First-principles data

gaseous AlMe2(NMe3), name: dimethyl(trimethylamine)aluminium; ωB97X-D3(BJ); center-to-ligand Al-C separation: 1.987 Å; interatomic distance d(Al-N): 2.098 Å; C-Al-C bond angle: 114 °; θ_C-Al-N: 102 °